DFT results

When MnTe (zincblende, F-43m) is measured, the band gap is 3.2 eV (film, s-p bandgap, MBE epilayer, optical reflectance). With DFT (PBEsol), we obtain for MnTe (space group No. 216) a calculated band gap of 0.00 eV.